B3LYP-D4/C-PCM with no outer waters gives the monocation [Cu(C<sub>6</sub>H<sub>5</sub>O<sub>3</sub>)(H<sub>2</sub>O)<sub>4</sub>]⁺ in water solution (octahedral, doublet, ligand bound by 1 carbonyl O and 1 phenolic O; ligand, in any protonation state: maltolate) a r(Cu–O_phenolic) of 1.942 Å, a d(Cu–O, ligand carbonyl) of 1.991 Å, a shortest Cu–O<sub>w</sub> bond distance of 2.039 Å and a longest Cu–OH2 bond length of 2.427 Å.